formula & symmetry & system & method & remark & result \\
\hline
NiPtCo$_{4}$ & P-6m2 & - & DFT-r2SCAN & - & average volume per atom 11.7 Å^3/atom \\
HgB$_{4}$O$_{7}$ & Cmcm & - & MS1 & - & directional harmonic mean hole mass ⟨1/m$_{h}$*⟩⁻¹ 1.655 m0 \\
Pb$_{2}$GeO$_{4}$ & I4/mmm & lattice fixed to that of Ca$_{2}$GeO$_{4}$ & HSE06+BSE & - & median photon energy of the optical transitions 6.423 eV \\
Cu$_{2}$MgF$_{12}$ & P-4m2 & - & r2SCAN+D3(BJ) & - & directional harmonic mean hole mass ⟨1/m$_{h}$*⟩⁻¹ 1.946 m0 \\
Pt$_{2}$BaB$_{2}$ & I4/mmm & - & DFT-HSE06 & doubtful: it includes the strain energy of another functional's geometry & heat of formation -0.41 eV per atom \\
CsRb3P2Br10 & Pmm2 & - & DFT-PBEsol & - & average volume per atom 35.2 Å^3/atom \\
Au$_{2}$Nb$_{3}$ & I4/mmm & +1.5% uniaxial strain parallel to [001] & DFT-r2SCAN & - & strain averaged over the two transverse directions -0.493 % \\
Ag$_{3}$Zn & Pm-3m & - & MACE-MPA-0 (machine-learned potential) & - & isotropic aggregate V$_{P}$ 3.471 km s⁻¹; shear sound speed (polycrystalline) 1.650 km s⁻¹; Θ$_{D}$ (elastic) 214.3 K \\
Ti$_{2}$ZrCr$_{2}$CP$_{4}$ & Imm2 & - & DFT-r2SCAN & - & crystallographic density D$_{x}$ 4.750 g/cm³; average nearest-neighbor distance ⟨d$_{NN}$⟩ 2.378 Å; lattice parameter along the a axis 3.408 Å; lattice parameter b 4.968 Å; lattice parameter c 17.63 Å; average distance from the P site to its 6 nearest neighbors 2.521 Å \\
GaBSb$_{2}$ & P-4m2 & - & MACE-MPA-0 (machine-learned potential) & - & G$_{H}$ 25.40 GPa; Hill-averaged Young's modulus 67.24 GPa; elastic stiffness constant C$_{11}$ 93.46 GPa; elastic stiffness constant C$_{12}$ 36.43 GPa; elastic stiffness constant C$_{13}$ 56.47 GPa; elastic stiffness constant C$_{33}$ 89.74 GPa \\
ZnNa$_{2}$SiSe$_{4}$ & I-42m & - & PET-MAD-S 1.6 (machine-learned potential) & - & elastic stiffness constant C$_{44}$ 0.43 GPa; isotropic Poisson ratio (VRH) 0.421 \\
HgCdS$_{2}$ & R3m & - & mBEEF & - & average volume per atom 26.0 Å^3/atom \\
Sc2Zn5In & Amm2 & - & MACE-MPA-0 (machine-learned potential) & - & heat of formation -0.29 eV per atom \\
TiZnF$_{6}$ & Fm-3m & - & vdW-DF2 & doubtful & average electron effective mass 8.00 m0 \\
SnSTe & I2$_{1}$2$_{1}$2$_{1}$ & - & AM05 & doubtful: it includes the strain energy of another functional's geometry & heat of formation -0.17 eV per atom \\
In$_{2}$Pd$_{2}$AgNi & P3m1 & -2% biaxial strain parallel to (11-20) & DFT-HSE06 & - & mean density of states in a window of roughly ±0.2 eV centred on E$_{F}$ 0.328 states/eV per atom; strain energy per atom 8.127 meV per atom; mean biaxial stress (tension positive) -4.652 GPa \\